[DFT (r2SCAN)] Sb-doped monoclinic ZrO2 (P21/c) with Sb on 6.25% of cation sites and charge-compensating vacancies on 1.56% of O sites, stress-free, Zr30Sb2O63 SQS supercell, one configuration (remark: not checked against measurements): average ion-clamped dielectric constant ε∞ = 4.97
[DFT (r2SCAN)] aluminum-doped tetragonal Hf0.75Zr0.25O2 (space group P42/nmc) with Al on 12.5% of its cation sites and compensating vacancies on 3.12% of its O sites, stress-free, Hf21Zr7Al4O62 SQS supercell, one configuration (remark: not checked against measurements; the tetragonal cell is distorted, and is tetragonal only on average): average ion-clamped dielectric constant ε∞ = 4.55